| crystal | space group | system | functional | remark | result |
|---|---|---|---|---|---|
| CuNb | #221 | - | LDA | - | average electron speed at the Fermi level 4.228 10⁵ m/s |
| TlGaBi2 | P4/mmm | - | PBEsol | doubtful | average electron speed at the Fermi level 8.963 10⁵ m/s |
| Ag$_{2}$AlCo | #156 | at a pressure of 2.5 GPa | rev-vdW-DF2 | doubtful | average electron speed at the Fermi level 3.779 10⁵ m/s |
| BiGeMgP | #160 | at a pressure of 8 GPa | PBE | - | average electron speed at the Fermi level 9.259 10⁵ m/s |
| SnPb | Fm-3m | - | r²SCAN+rVV10 | doubtful | average electron speed at the Fermi level 14.98 10⁵ m/s |
| B2 ZrCo | Pm-3m | - | PBE | - | average electron speed at the Fermi level 4.113 10⁵ m/s; spin polarisation near the Fermi level 33.72 %; largest on-site spin moment 1.056 μ_B |
| ordered Ta$_{0.5}$Nb$_{0.5}$P | #187 | +2.25% (0001) biaxial strain, out-of-plane dimension fixed | PBEsol | - | average electron speed at the Fermi level 3.635 10⁵ m/s; E$_{strain}$ 18.93 meV atom⁻¹; mean in-plane stress σ$_{∥}$ (positive = tensile) 8.521 GPa |
| B2 W$_{0.5}$Mo$_{0.5}$ | - | - | revTPSS | doubtful | average electron speed at the Fermi level 5.867 10⁵ m/s |
| LaPb$_{3}$ | #221 | - | SCAN | doubtful | average electron speed at the Fermi level 5.622 10⁵ m/s |
| Au | Im-3m | - | PBEsol | - | average electron speed at the Fermi level 14.06 10⁵ m/s; single-crystal elastic constant C11 166.8 GPa; single-crystal elastic constant C12 177.0 GPa; single-crystal elastic constant C44 72.39 GPa |
| N$_{2}$TaW | #123 | - | PBEsol | doubtful | average electron speed at the Fermi level 6.696 10⁵ m/s |
| IrPtAl2 | P4/mmm | +3% biaxial strain in the (001) plane | PBEsol | doubtful | average electron speed at the Fermi level 7.071 10⁵ m/s |